DFT results

Y6BiSb3Se2 (C2/m), 121Sb Mössbauer spectrum by r²SCAN+rVV10 -> mean isomer shift against InSb 1.64 mm/s
Ba3Sn2Sb4 (C2/m), 121Sb Mössbauer spectrum by r²SCAN+rVV10 -> mean isomer shift against InSb -0.20 mm/s
strontium platinum gold antimonide Sr₂Pt₄AuSb₃ (P4̄m2, No. 115), 121Sb nuclear gamma resonance (NGR) spectrum by r2SCAN meta-GGA -> mean isomer shift against InSb 1.41 mm/s
Na3CuSb3 (C2/m), 121Sb Mössbauer spectrum by r²SCAN+rVV10 -> mean isomer shift against InSb -0.23 mm/s